{"compound": "monoclinic IrSbAs", "space_group": "No. 14", "method": "DFT-r2SCAN", "nearest neighbours (Ir–As) [Å]": 2.53, "nearest neighbours (Ir–Sb) [Å]": 2.59}
{"compound": "C4H6Cl4Cu4N4", "space_group": "P21/c", "method": "r2SCAN+rVV10", "nearest neighbours (C–H) [Å]": 1.09, "nearest neighbours (C–N) [Å]": 1.34, "nearest neighbours (Cu–N) [Å]": 1.91, "nearest neighbours (Cu–Cl) [Å]": 2.26}